Calculated properties

According to PBEsol, a (1 1 0)-oriented Ni4Sc5Zn surface (P4/mmm) (thickness t = 8.9 Å) has a surface energy γ of 1.43 J/m².
At the PET-OMAD-S (machine-learned potential) level, a (0 1 0)-oriented Cd3Mg2STe4 surface (Cm) (thickness t = 6.7 Å) shows a surface energy γ of 0.33 J/m².
According to LDA, a (1 1 0)-oriented AlCu2Y3 surface (P4/mmm) (thickness t = 9.7 Å) (remark: doubtful: it includes the strain energy of another functional's geometry) has a surface energy γ of 1.31 J/m².
According to PBEsol, a (10-10)-oriented Ca3GeIn3Pd2 surface (P-62m) (thickness t = 6.6 Å) has a surface energy γ of 0.97 J/m².
According to HSE12s, a (0 1 0)-oriented N2OZr8 surface (C2/m) (thickness t = 7.6 Å) (remark: doubtful: it includes the strain energy of another functional's geometry) has a surface energy γ of 2.22 J/m².
According to LDA, the (010) surface of TcP3 (Pnma) (7.7 Å film) (remark: doubtful: it includes the strain energy of another functional's geometry) has a surface energy γ of 1.91 J/m².
According to r²SCAN+D3(BJ), a (11-20)-oriented AsGa2In2P3 surface (P3m1) (thickness t = 6.0 Å) has a surface energy γ of 0.77 J/m².
According to optB88-vdW, the (001) surface of Hf2N (Pnnm) (4.8 Å film) (remark: doubtful: it includes the strain energy of another functional's geometry) has a surface energy γ of 2.48 J/m².